DFT results

Crystal  Case  Method  Remark  Result
a-InGaZnO (In:Ga:Zn = 1:2:1)  Ga atom (bonded to 5 O at 1.90 to 2.02 Å), defect-free quenched configuration #4  r2SCAN with semicore states  such values missed their lab check; a learned potential made the glass  ⁷¹Ga NMR quadrupolar coupling parameter C_Q -15.2 MHz
a-InGaZnO (In:Ga:Zn = 2:2:1)  Ga atom (bonded to 5 O at 1.87 to 2.08 Å), defect-free quenched configuration #5  HSE06 on r2SCAN geometries  such values missed their lab check; a learned potential made the glass  ⁷¹Ga NMR quadrupolar coupling parameter C_Q -27.1 MHz
amorphous In-Ga-Zn oxide (In:Ga:Zn = 1:4:1)  Ga atom (neighbours O at 1.82, 1.87, 1.88 and 1.88 Å; nearest metal Ga at 2.87 Å; 3.72 Å from the defect) at interstitial H (charge +1; as a hydroxyl; nearest metals In at 2.5 Å, In at 2.7 Å, Ga at 3.0 Å, In at 3.2 Å and In at 3.3 Å)  LAK on r2SCAN geometries  such values missed their lab check; a learned potential made the glass; the sign means little, as η is near 1  ⁷¹Ga NMR quadrupolar coupling parameter C_Q -10.6 MHz; quadrupolar asymmetry parameter ηQ 0.95
a-InGaZnO (In:Ga:Zn = 3:2:1)  Ga atom (bonded to 5 O; 2.70 Å from the defect) at interstitial H (charge -1; as H on metal; nearest metals In at 1.7 Å, In at 2.0 Å, Ga at 2.6 Å, Ga at 2.7 Å and Ga at 3.5 Å)  HSE06 on r2SCAN geometries  such values missed their lab check; a learned potential made the glass; usually not the lowest form at this charge  ⁷¹Ga NMR quadrupolar coupling parameter C_Q -26.2 MHz
amorphous InGaZnO4 of low density (5.53 g/cm³)  Ga atom (bonded to 5 O; 3.93 Å from the defect) at an O vacancy (charge +2; the missing O was bonded to 2 In and 1 Ga; nearest metals In at 2.4 Å, In at 2.5 Å, Ga at 2.9 Å, Ga at 3.0 Å and Zn at 3.1 Å)  DFT (r2SCAN)  such values missed their lab check; a learned potential made the glass  ⁷¹Ga NMR quadrupolar coupling parameter C_Q 19.8 MHz; quadrupolar asymmetry parameter ηQ 0.63
a-InGaZnO (In:Ga:Zn = 1:3:2)  Ga atom (bonded to 4 O at 1.82 to 1.90 Å) (the lower in coupling of 2 such), defect-free quenched configuration #1  LAK on r2SCAN geometries  such values missed their lab check; a learned potential made the glass  ⁷¹Ga NMR quadrupolar coupling parameter C_Q -15.9 MHz
amorphous Ga2O3  Ga atom (bonded to 4 O; 3.33 Å from the defect) at interstitial H (charge -1; as H on metal; nearest metals Ga at 1.5 Å, Ga at 1.9 Å, Ga at 2.9 Å, Ga at 3.2 Å and Ga at 3.3 Å)  DFT (r2SCAN)  such values missed their lab check; a learned potential made the glass; usually not the lowest form at this charge  ⁷¹Ga NMR quadrupolar coupling parameter C_Q 25.9 MHz; quadrupolar asymmetry parameter ηQ 0.45
a-GaZnO (Ga:Zn = 1:2)  Ga atom (bonded to 4 O; 2.93 Å from the defect) at interstitial H (charge +1; as a hydroxyl; nearest metals Zn at 2.5 Å, Zn at 2.5 Å, Zn at 2.5 Å, Zn at 2.9 Å and Ga at 2.9 Å)  HSE06 on r2SCAN geometries  such values missed their lab check; a learned potential made the glass  ⁷¹Ga NMR quadrupolar coupling parameter C_Q 11.3 MHz